compound  symmetry  case  method  remark  result
ZnGeH₆  R3̄  -  RPA@r²SCAN  doubtful: it includes the strain energy of another functional's geometry  formation enthalpy 0.43 eV atom⁻¹
ZrSnSe₂S₂  P4̄  biaxial ε∥ = +2.4%, (110) plane  r²SCAN  -  strain energy 2.795 meV per atom; average in-plane stress (σxx + σyy)/2 (tensile > 0) 0.639 GPa
Ag₃PSe₄  P4̄3m  -  GGA-PBEsol  -  DOS within ~0.2 eV of EF 0.191 states/eV per atom; isotropic shear modulus μ (Hill approximation) 11.21 GPa; E_Hill 31.59 GPa; C11 66.32 GPa; C12 53.19 GPa; C44 16.05 GPa
NbZn₂In  P4/mmm  -  optB88-vdW  -  formation enthalpy -0.08 eV atom⁻¹